DFT results

1. amorphous SiO2 with 4.1 OH per nm², reaction [C4H7O2]* + Ru(tmm)(CO)3 → [C4H7O2]Ru(tmm)(CO)2* + CO (Ru(tmm)(CO)3 = tricarbonyl(trimethylenemethane)ruthenium) at a full inhibitor layer of butanoic acid (bound by nPrCOOH + OH* → C4H7O2* + H2O; 3.4 per nm²), 1.45 nm² cell, gas at 10 Pa: transition-state theory on optB88-vdW//r2SCAN+rVV10 (remark: not checked against measurements; an unconfirmed saddle; one patch of a glass that a learned potential made; the slab has a lower form; with estimated vibrations) log10 of the forward rate constant from the adsorbed state (s⁻¹) at 250 °C -6.2
2. a-HfO$_2$ (6.7 OH/nm²), reaction HfCl4 → HfCl3* + Cl* at a full inhibitor layer of hexanethiol (bound by HexSH + OH* → C6H13S* + H2O; 4.2 per nm²), less one molecule per cell,, 10 Pa gas pressure, 1.19 nm² cell: transition-state theory on ωB97M-V//r2SCAN+rVV10 (remark: not checked against measurements; an unconfirmed saddle; one patch of a glass that a learned potential made; with estimated vibrations) log10 of the forward rate constant from the adsorbed state (s⁻¹) at 250 °C 1.3
3. amorphous Si$_3$N$_4$ with 4.3×10¹⁴ cm⁻² NH$_2$ and 4.3×10¹⁴ cm⁻² NH, reaction N-H* + HfCp2Cl2 → N-Hf(C5H5)2Cl* + HCl (HfCp2Cl2 = dichlorobis(cyclopentadienyl)hafnium) at a full inhibitor layer of acetylacetone (enol) (bound by Hacac + NH2* → C5H7O2* + NH3; 3.4 per nm²), 10 Pa gas pressure, 1.16 nm² cell: transition-state theory on HSE06-D3(BJ)//r2SCAN+rVV10 (remark: not checked against measurements; from a constrained structure, not a true saddle; its edge-sharing tetrahedra may be unusually reactive; one patch of a glass that a learned potential made; the slab has a lower form; with estimated vibrations) log10 of the forward rate constant from the adsorbed state (s⁻¹) at 250 °C -76.1
4. a-Al$_2$O$_3$ (7.2 OH/nm²), reaction C3H9Si* + H2O → C3H10OSi + H* at a full inhibitor layer of (dimethylamino)trimethylsilane (bound by SiMe3(NMe2) + H* → SiC3H9* + C2H7N; 2.7 per nm²), 10 Pa gas pressure, 1.11 nm² cell: transition-state theory on optB88-vdW//r2SCAN+rVV10 (remark: r2SCAN+rVV10 missed its lab check on layers' densities and losses; a higher saddle may lie on the way; a lower path may exist; one patch of a glass that a learned potential made; the slab has a lower form; with estimated vibrations) log10 of the forward rate constant from the adsorbed state (s⁻¹) at 250 °C -3.4
5. clean tungsten (110) surface, reaction HfCp(OMe)3 → Hf(C5H5)(OMe)2* + OMe* (HfCp(OMe)3 = (cyclopentadienyl)trimethoxohafnium) at a full inhibitor layer of bis(dimethylamino)dimethylsilane (bound by SiMe2(NMe2)2 → SiC4H12N* + C2H6N*; 1.3 per nm²), 10 Pa gas pressure, 1.48 nm² cell: transition-state theory on rev-vdW-DF2//r2SCAN+rVV10 (remark: not checked against measurements; a spectator ligand has slipped on or left its metal; an unconfirmed saddle; the inhibitors move aside, over an unknown barrier; with estimated vibrations) log10 of the forward rate constant from the adsorbed state (s⁻¹) at 250 °C -13.0